Simulation summary

Yb2Pd3AuSi4 (space group P-4m2) by DFT-r2SCAN => ε2^inter(3 eV) 6.6, ε2^inter(5 eV) 7.0
Y2Pd3PtAl2 (space group P3m1) by DFT-r2SCAN => ε2^inter(3 eV) 9.8, ε2^inter(5 eV) 5.9
Ni2P (space group Fm-3m) by DFT-r2SCAN => ε2^inter(3 eV) 9.1, ε2^inter(5 eV) 5.6
YSc2HfAs4 (space group P2/m) by DFT-r2SCAN => ε2^inter(3 eV) 11, ε2^inter(5 eV) 9.3
Zr6RhN (space group P-1) by DFT-r2SCAN => ε2^inter(0.5 eV) 67, ε2^inter(0.75 eV) 49, ε2^inter(1 eV) 37, ε2^inter(1.25 eV) 32, ε2^inter(1.5 eV) 29, ε2^inter(2 eV) 23
CaZn11Ge (space group C2/m) by DFT-r2SCAN => ε2^inter(3 eV) 14, ε2^inter(5 eV) 3.3
K2SrInAs2 (space group Pmc21) by r2SCAN+rVV10 => ε2^inter(0.5 eV) 2.1, ε2^inter(0.75 eV) 2.5, ε2^inter(1 eV) 2.9, ε2^inter(1.25 eV) 5.7, ε2^inter(1.5 eV) 3.6, ε2^inter(2 eV) 4.4
CoPdSe4 (space group P2/m) by r2SCAN+rVV10 => ε2^inter(0.5 eV) 29, ε2^inter(0.75 eV) 34, ε2^inter(1 eV) 39, ε2^inter(1.25 eV) 27, ε2^inter(1.5 eV) 23, ε2^inter(2 eV) 24
La2Pt3Ga4Al (space group P-4m2) by DFT-r2SCAN => ε2^inter(0.5 eV) 60, ε2^inter(0.75 eV) 40, ε2^inter(1 eV) 29, ε2^inter(1.25 eV) 22, ε2^inter(1.5 eV) 24, ε2^inter(2 eV) 14
SrPtSn2 (space group P21/m) by DFT-r2SCAN => ε2^inter(0.5 eV) 41, ε2^inter(0.75 eV) 27, ε2^inter(1 eV) 25, ε2^inter(1.25 eV) 16, ε2^inter(1.5 eV) 12, ε2^inter(2 eV) 12
YSc6Se8 (space group Fm-3m) by DFT-r2SCAN => ε2^inter(3 eV) 5.2, ε2^inter(5 eV) 8.4
BaCaGa2Si2 (space group P63/mmc) by DFT-r2SCAN => ε2^inter(3 eV) 12, ε2^inter(5 eV) 7.0
La6RuPdPt2 (space group R3) by DFT-r2SCAN => ε2^inter(3 eV) 11, ε2^inter(5 eV) 6.7
CoPt (space group I41/amd) by DFT-r2SCAN => ε2^inter(3 eV) 15, ε2^inter(5 eV) 5.9
Hf2NiN (space group Cmcm) by DFT-r2SCAN => ε2^inter(3 eV) 10, ε2^inter(5 eV) 6.1
SrIn4Ga3 (space group P4/mmm) by DFT-r2SCAN => ε2^inter(0.5 eV) 107, ε2^inter(0.75 eV) 57, ε2^inter(1 eV) 32, ε2^inter(1.25 eV) 25, ε2^inter(1.5 eV) 22, ε2^inter(2 eV) 28